Simulation summary

According to PBEsol+DMFT, the (100) face of tetragonal Zr2Rh2Au in P4/mbm (3.7 Å thick film) has a computed band gap of 0.00 eV.
At the TASK level, a Pb-on-La substitution in hexagonal lanthanum oxide (1 of 18 replaced) shows a total spin moment per cell of 1 μB and a maximum atom-resolved spin moment of 0.202 μB.
According to DFT (PBEsol), cubic Cs2SiH6 in Fm-3m has a computed largest spacing between adjacent energy levels near the Fermi level of 2.291 eV and a computed energy gap between occupied and unoccupied states of 2.291 eV.
According to optB86b-vdW, a Mn-on-Nb substitution in trigonal niobium digermanide in P3212 (1 of 9 replaced) has a density of electronic states g(E) within roughly 0.4 eV on either side of the Fermi level of 0.391 states/eV per atom, a spin polarization near the Fermi level of 0.37 % and a maximum atom-resolved spin moment of 2.052 μB.
According to PET-MAD-S 1.6 (machine-learned potential), orthorhombic K2TeIBr3 in Fmm2 has an aggregate shear-wave velocity VS of 1.238 km/s and a θD^el of 122.3 K.
At the SCAN+rVV10 level, monoclinic PdFePt5 in Cm (remark: doubtful: it includes the strain energy of another functional's geometry) shows an energy of mixing ΔE_mix (reference states: PdPt6 and PdFe6, both in space group C2/m) of -152.6 meV per atom.
According to HSE06 hybrid DFT, the (100) face of tetragonal Cs2SnCl3Br in I4mm (13.7 Å thick film) has a computed band gap of 2.62 eV.
According to MACE-MPA-0 (machine-learned potential), a Sn-on-Al substitution (site 1 of 3) in orthorhombic Ca2IrPt3Al4 in C222 (1 of 12 replaced) has a substitution energy of 0.85 eV.